DFT results

[r²SCAN] SrNi₄Sn₂ [I4/mcm], dilute solid solution of rhodium (remark: it replaces Ni): heat of solution at saturation = 0.35 eV, change of volume = 4.4 Å³ per solute atom
[r²SCAN] SrRuO₃ [Pnma], dilute substitutional N impurity at the O site: heat of solution at saturation = 0.67 eV, change of volume = 0.1 Å³ per solute atom